Calculated properties

* B at the [1-210](20-21) STGB in hcp Ru (tilt axis [1-210], boundary plane (20-21)), ground-state solute position, one solute per 0.72 nm² of boundary: r²SCAN distance from the B solute to the nearest Ru atom 2.07 angstrom, B solute charge from Bader analysis -0.11 e, B solute Voronoi volume 9.0 Å3